Calculated properties

rev-vdW-DF2 run on adsorbed Mo(C₆H₆)₂ on Mo(110) with preadsorbed H at 4.6 atoms/nm², surface cell area 1.75 nm² finished: shortest bond from adsorbate C to surface Mo = 2.27 Å, longest Mo-C bond length within the adsorbate = 2.50 Å, longest C-C bond length within the adsorbate = 1.49 Å
HSE run on SrAu₅ in #191, r2SCAN-optimized geometry finished: product ρλ of resistivity and mean free path (constant mean free path, along a) = 17.2 ×10⁻¹⁶ Ω m², product ρλ of resistivity and mean free path (constant mean free path, along c) = 8.87 ×10⁻¹⁶ Ω m², product ρλ of resistivity and mean free path (constant mean free path, from the conductivity's mean over directions) = 13.1 ×10⁻¹⁶ Ω m²
RPBE//rev-vdW-DF2 run on CH₃NHCH* dissociation to CH₃NHC* + H* at the (101̄1) surface of ruthenium finished: activation barrier from the adsorbed reactant = 0.36 eV
r2SCAN+rVV10 run on a single Ru adatom on bare InAs(110) (remark: this method missed its lab check on metal adatoms; functionals disagree on its spin; one such structure, met by chance) finished: adsorption energy from the free atom, once it has entered or rearranged the surface = -4.089 eV